r²SCAN predicts that Ta₂Nb₇ (space group C2/m, #12) (-1% biaxial strain in the (100) plane) has a lattice constant a of 13.81 Å, a lattice constant b of 4.622 Å, a lattice constant c of 5.433 Å, a density of 10.42 g/cm³, a mean distance to the nearest neighbour of 2.820 Å and a shortest distance from Nb to its first shell of neighbours of 2.809 Å.

SevenNet-l3i5 (machine-learned potential) gives Sc₂PbSnO₆ (space group R3, #146) (+3% biaxial strain in the (0001) plane, other dimensions held) a lowest optical phonon at the zone centre (negative if imaginary) of 63.11 cm⁻¹.

GGA-PBEsol predicts that Pd3In (space group Pm-3m) (+2% uniaxial strain along [001]) (remark: without LO-TO splitting) has a highest zone-center phonon frequency of 205 cm-1.

MACE-MPA-0 (machine-learned potential) gives Ca5MgGe2O2 (space group Imm2) a volume of 20.7 Å³/atom.

HSE gives Zr₆Ga₂P (space group P6̄2m, #189) a density of states within about 0.2 eV of the Fermi level of 0.574 states/eV per atom.

r²SCAN predicts that Al₄NPAs₂ (space group Amm2, #38) (on the lattice of Ga4NPAs2) (remark: without LO-TO splitting) has a highest zone-center phonon frequency of 540 cm-1.

PET-OMat-S (machine-learned potential) gives Cd3Hg3Se5Te (space group P3m1) (remark: without LO-TO splitting) a highest zone-center phonon frequency of 173 cm-1.

GGA-PBEsol gives Cs₂Mg₃SiAs₄ (space group C222, #21) a hole mass (harmonic mean over directions) of 0.812 m_e, a shear modulus (Hill average) of 17.73 GPa, a Young's modulus (Hill average) of 43.16 GPa, a highest zone-centre vibration of the computed cell of 368.6 cm⁻¹, a Poisson's ratio (Hill average) of 0.217 and a longitudinal speed of sound in a polycrystal of 3.498 km/s.

HSE gives Nb10CoRh (space group C2/m) (+3% biaxial strain in the (100) plane) a computed band gap of 0.00 eV.

HSE predicts that Sc2SbSe (space group P4/mmm) has a computed band gap of 0.00 eV.

r²SCAN gives Pb₂Ti₃O₈ (space group C2/m, #12) a shortest distance from Pb to its first shell of neighbours of 2.293 Å and a longest distance from Pb to its first shell of neighbours of 2.347 Å.

revTPSS gives MoMnFeAl (space group P4mm, #99) a computed band gap of 0.00 eV.